{"compound": "two-atom system of uncharged As and Au in free space", "system": "putative electronic ground state", "method": "scalar-relativistic r²SCAN", "energy spacing of the two most stable electronic configurations identified at an interatomic distance of 0.35 Å [eV]": 0.03, "energy spacing of the two most stable electronic configurations identified at an interatomic distance of 1 Å [eV]": 0.73, "energy spacing of the two most stable electronic configurations identified at an interatomic distance of 1.1 Å [eV]": 0.82, "energy spacing of the two most stable electronic configurations identified at an interatomic distance of 1.2 Å [eV]": 1, "energy spacing of the two most stable electronic configurations identified at an interatomic distance of 1.3 Å [eV]": 0.99, "energy spacing of the two most stable electronic configurations identified at an interatomic distance of 1.4 Å [eV]": 0.98}
{"compound": "the gas-phase reaction ScCl2(NHtBu) → ScCl2 + NHtBu", "method": "CCSD(T)//PBE0-D3(BJ)", "remark": "not checked against measurements", "bond dissociation energy at 298 K (as an enthalpy) [kJ/mol]": 416.0}
{"compound": "bare W(110) slab", "system": "reaction MoF6 → MoF4* + F* + F* (in which further bonds part too), in-plane cell area 1.13 nm²", "method": "r²SCAN+rVV10", "remark": "a structure isn't fully relaxed; other bonds change too; the saddle may be that of another motion", "dTS(Mo–F) of the bond cleaved in the reaction [Å]": 2.26, "TS imaginary frequency (lower bound) [cm⁻¹]": 56}
{"compound": "aqueous-phase acidic Si–F hydrolysis with H3O⁺ in a SiH2(SiH3)–F cluster representing silicon after halogen etching", "system": "associative pathway, 3 additional explicit waters, etchant concentration 1 mol/L", "method": "PBE0-D3(BJ)/SMD//B3LYP-D4", "remark": "this method missed its lab check; probably too high, as the hydronium must stay beside the bond", "overall free-energy barrier ΔG‡ (25 °C, largest climb from the reactants or any earlier minimum) [kJ/mol]": 71.3, "log10 of the per-bond transition state theory rate in s⁻¹ at 25 °C in 1 M etchant": 0.3}
{"compound": "diamond cubic Si", "system": "Ge at a substitutional site adjacent to a Fe interstitial, charge +1, spin 3/2, about Cs symmetry, nucleus: Si with 4 Si at 2.35 to 2.39 Å and 1 Fe at 2.78 Å, 2.78 Å from the atom with the most spin, mean of 2 alike", "method": "DD-PBE0 on HSE06 geometries", "remark": "the isotropic part lacks core polarization", "isotropic part of the ²⁹Si hyperfine tensor [MHz]": -4.88, "²⁹Si dipolar hyperfine coupling T (A∥ = a_iso + 2T) [MHz]": 0.76}
{"compound": "bare C54-TiSi2(001)", "system": "MoCl5 adsorbed on a full inhibitor layer of butylphosphonic acid (bound by BuPO3H2 → PC4H10O3* + H*; 3.8 per nm²), 1.57 nm² cell, gas at 10 Pa", "method": "transition-state theory on optB88-vdW//r²SCAN+rVV10", "remark": "not checked against measurements; each molecule is taken to wait as the bound ion; the adsorbed precursor is ionized, so this holds only at about one per cell; the slab has a lower form; with estimated vibrations", "log10 of the equilibrium fractional coverage by the intact molecule at 400 °C, ignoring reactions": 0.0}
{"compound": "amorphous Al2O3 with 7.2 OH/nm²", "system": "reaction [C6H6N]* + Mo(PhEt)2 → [C6H6N]Mo(PhEt)* + PhEt (Mo(PhEt)2 = bis(ethylbenzene)molybdenum) at a full inhibitor layer of aniline (bound by aniline + OH* → C6H6N* + H2O; 4.5 per nm²), in-plane cell area 1.11 nm²", "method": "HSE06-D3(BJ)//r²SCAN+rVV10", "remark": "not checked against measurements; from a constrained structure, not a true saddle; one patch of a glass that a learned potential made; the slab has a lower form", "ETS relative to the separated reactants [eV]": 3.71}
{"compound": "a single F adatom on Pd(111)", "method": "RPBE", "remark": "the same calculation in r2SCAN+rVV10 missed its lab check on barriers; the slab's magnetism may be an artefact", "Ea for hopping along the fast-diffusion direction [eV]": 0.130}
{"compound": "two-atom system of uncharged Cr and Sb in free space", "system": "putative electronic ground state", "method": "scalar-relativistic r²SCAN", "energy spacing of the two most stable electronic configurations identified at an interatomic distance of 0.3 Å [eV]": 0.14, "energy spacing of the two most stable electronic configurations identified at an interatomic distance of 0.45 Å [eV]": 0.39, "energy spacing of the two most stable electronic configurations identified at an interatomic distance of 0.7 Å [eV]": 0.77, "energy spacing of the two most stable electronic configurations identified at an interatomic distance of 0.8 Å [eV]": 0.38, "energy spacing of the two most stable electronic configurations identified at an interatomic distance of 0.9 Å [eV]": 0.39, "energy spacing of the two most stable electronic configurations identified at an interatomic distance of 1 Å [eV]": 0.54}
{"compound": "3C-SiC crystal (F-43m) with 1.8×10²¹ nitrogen atoms per cubic centimeter incorporated on 3.7% of its carbon sites", "system": "periodically repeated neutral dopants, lattice constants fixed at the undoped r2SCAN values, no SOC", "method": "DFT (r2SCAN)", "remark": "the same calculation in HSE06 missed its lab check", "theoretical ΔEg on doping (host-like band edges) [eV]": -0.007}
{"compound": "RuH2(PF3)4 adsorbed on Ru(0001)", "method": "r²SCAN+rVV10//rev-vdW-DF2", "remark": "the same calculation in rev-vdW-DF2 missed its lab check; an adsorbed state has a lower form, perhaps behind a barrier; some starts fell apart, so it may be short-lived", "adsorption energy, with more negative values meaning stronger binding [eV]": -1.07, "formation energy w.r.t. Ru(s) + HF(g) + PH3(g) + H2(g) [eV]": -9.84}
{"compound": "amorphous Si3N4 with 4.3 NH2 and 4.3 NH per nm²", "system": "reaction N-H* + MoF6 → N-MoF5* + HF at a full inhibitor layer of acetic acid (bound by AcOH + NH2* → C2H3O2* + NH3; 4.3 per nm²), 1.16 nm² cell, gas at 10 Pa", "method": "transition-state theory on HSE06-D3(BJ)//r²SCAN+rVV10", "remark": "not checked against measurements; its edge-sharing tetrahedra may be unusually reactive; one patch of a glass that a learned potential made; the slab has a lower form; with estimated vibrations", "log10 of the rate constant of the reverse reaction in s⁻¹ at 400 °C": 1.5, "log10 of the reactive sticking coefficient at 400 °C": -9.4}